CrF7Sn [P21, no. 4]
functional: r2SCAN+U+rVV10
ρ_calc: 4.35 g/cm3
formation energy with respect to competing phases: 24 meV/atom

HgBe3O4 [Cm]
functional: r2SCAN+rVV10
ρ_calc: 6.35 g/cm3
formation energy with respect to competing phases: 52 meV/atom
cohesion energy: 5.30 eV/atom

Mn2VS4 [P21/m]
functional: r2SCAN+rVV10
ρ_calc: 3.97 g/cm3
formation energy with respect to competing phases: 17 meV/atom
cohesion energy: 4.53 eV/atom
DOS at the Fermi level: 0.17 per eV per atom

RuSi2O6 [P21]
functional: r²SCAN
ρ_calc: 4.02 g/cm3
formation energy with respect to competing phases: 51 meV/atom
cohesion energy: 5.99 eV/atom
DOS at the Fermi level: 0.08 per eV per atom